{"formula": "LiCdInTe₂Se", "sg": "P1", "case": "P1 order with 56% unlike pairs", "xc": "PET-OMAD-S (machine-learned potential)", "bulk modulus K [GPa]": 30}